Simulation summary

formula & system & functional & remark & initial-state Ga 1s core-level binding energy shift relative to the Ga average in the defect-free film [eV] & Ga 1s binding energy shift without final-state effects, relative to the same atom in the absence of the defect [eV] \\
\hline
amorphous In-Ga-Zn oxide (In:Ga:Zn = 5:1:3) & Ga atom (bonded to 4 O; 3.78 Å from the defect) at an O vacancy holding one H (charge +1; as H on metal; the missing O was bonded to 3 In and 1 Zn; nearest metals Zn at 1.8 Å, In at 2.2 Å, In at 2.3 Å, In at 2.5 Å and In at 3.6 Å) & r²SCAN & not checked against measurements; a learned potential made the glass; without the cell's charged background, about 0.2 eV higher per unit of positive charge; with the core hole its sign may differ & 0.53 & 0.22 \\